First-principles data

Compound & System & Method & Remark & Result \\
\hline
TiN(100) (clean surface) & tricarbonyl(trimethylenemethane)ruthenium adsorbed on a full inhibitor layer of butanoic acid (bound by nPrCOOH → C4H7O2* + ½ H2; 5.6 per nm²), 1.78 nm² supercell & transition-state theory on optB88-vdW//r2SCAN+rVV10 & not checked against measurements; its electronic state is in doubt; with estimated vibrations & common logarithm of k_des in s⁻¹ for the molecularly adsorbed species leaving intact at 150 °C 11.7; common logarithm of k_des in s⁻¹ for the molecularly adsorbed species leaving intact at 250 °C 12.8 \\
(0001) surface of β-Si3N4 with 6.0 OH and 6.0 NH groups per square nanometre & reaction O-H* + MoCl5 → O-MoCl4* + HCl at a full inhibitor layer of bis(dimethylamino)dimethylsilane (bound by SiMe2(NMe2)2 + H* → SiC4H12N* + C2H7N; 2.0 per nm²), in-plane cell area 1.50 nm², pressure of the gas 10 Pa & transition-state theory on HSE06-D3(BJ)//r2SCAN+rVV10 & not checked against measurements; the slab has a lower form; with estimated vibrations & log10 of the net turnover frequency in s⁻¹ at 250 °C, neglecting competing reactions -15.6; log10 of the net turnover frequency in s⁻¹ at 400 °C, neglecting competing reactions -12.2; log10 of the net turnover frequency in s⁻¹ at 550 °C, neglecting competing reactions -10.1 \\
amorphous HfO2 with 6.7 OH/nm² & reaction O-H* + Y(MeCp)3 → O-Y(MeCp)2* + MeCpH (Y(MeCp)3 = tris(methylcyclopentadienyl)yttrium) at a full inhibitor layer of aniline (bound by aniline + OH* → C6H6N* + H2O; 4.2 per nm²), less one molecule per cell,, 1.19 nm² supercell & optB88-vdW//r2SCAN+rVV10 & not checked against measurements; a surface atom is drawn up, over an unknown barrier; an unconfirmed saddle; one patch of a glass that a learned potential made & transition-state level, with the zero of energy at the separated reactants 1.03 eV; barrier height measured from the adsorbed state 2.26 eV; ΔE_TS, inhibited minus uninhibited surface, each at its best site 2.17 eV \\
clean Ru(0001) surface & reaction Cu(hfac)2 → Cu(hfac)* + hfac* (Cu(hfac)2 = bis(hexafluoroacetylacetonato)copper) at a full inhibitor layer of (dimethylamino)trimethylsilane (bound by SiMe3(NMe2) → SiC5H14N* + ½ H2; 1.9 per nm²), less one molecule per cell,, 1.57 nm² supercell & r2SCAN+rVV10 & not checked against measurements & energy change of reaction from isolated reactants to adsorbed products -4.40 eV \\